Computed values

r2SCAN+U gives NpMoO4(OH)2 in P-1 an energy above hull of 91 meV/atom and a density of 6.33 g/cm³.
DFT (r2SCAN) predicts that hexagonal Ti<sub>3</sub>Fe<sub>2</sub>Ga<sub>3</sub> in P-62m, hexagonal has an electrons per atom (filled shells, Ti 3d) of 3.0, a band centre from the Fermi level (filled shells, Ti 3d) of -1.92 eV, an electrons per atom (filled shells, Fe 3d) of 6.8, a band centre from the Fermi level (filled shells, Fe 3d) of -2.26 eV, an electrons per atom (filled shells, Ga 4s) of 1.1 and a band centre from the Fermi level (filled shells, Ga 4s) of -6.92 eV.
r2SCAN+U predicts that cubic Ra<sub>2</sub>NiTaO<sub>6</sub> in Fm-3m, cubic has a volume of 14 Å³ per atom.
DFT (r2SCAN) gives triclinic Na<sub>4</sub>HfO<sub>4</sub> in P-1, triclinic a volume of 15 Å³ per atom.
r2SCAN shifted to the HSE06 gap gives Na2Li2TiS4 in I-42m an onset of direct absorption at 1 per μm of 3.96 eV, a calculated onset above band gap of 0.22 eV, an onset of direct absorption at 10 per μm of 4.07 eV, a direct absorption at 589 nm of 0.00 per μm and an efficiency of an ideal solar cell 0.5 μm thick by direct absorption of 0.0 %.
DFT (r2SCAN) gives Hg3SnH4 in P-1 a field gradient Vzz (Sn) of 8.60 ×10²¹ V/m² and a field gradient's asymmetry (Sn) of 0.42.
DFT (r2SCAN) gives orthorhombic Pr<sub>3</sub>Cu<sub>4</sub>Sn<sub>4</sub> in Immm, orthorhombic an interband ε2 (3 eV) of 16 and an interband ε2 (5 eV) of 9.0.
DFT (r2SCAN) gives orthorhombic MnPd<sub>8</sub>Sn<sub>2</sub> in Immm, orthorhombic a mean Bader charge (Mn) of 0.95 e, a mean Bader charge (Pd) of -0.33 e and a mean Bader charge (Sn) of 0.84 e.
DFT (r2SCAN) gives orthorhombic CoNiZn<sub>2</sub> in Cmmm, orthorhombic a plasma frequency of 5.10 eV, a rms Fermi velocity of 6.22 ×10⁵ m/s, a resistivity times mean free path of 13.0 ×10⁻¹⁶ Ω m², a lowest plasma frequency of 4.39 eV, a highest plasma frequency of 6.15 eV and a resistivity times mean free path along best axis of 9.59 ×10⁻¹⁶ Ω m².
DFT (r2SCAN) gives orthorhombic LaNiZr<sub>2</sub>N<sub>4</sub> in Cmcm, orthorhombic a formation energy of -1.5 eV per atom.
r2SCAN+rVV10 predicts that rhombohedral ordered Hg<sub>0.75</sub>Cd<sub>0.25</sub>Cl<sub>2</sub> in R-3m, rhombohedral has a distance to the next valence band of 0.00 eV.
DFT (r2SCAN) predicts that tetragonal LaRhCuGaSn in P4/nmm, tetragonal has a states at the Fermi level per eV per atom of its element (Sn 5s) of 0.029 and a states at the Fermi level per eV per atom of its element (Sn 5p) of 0.26.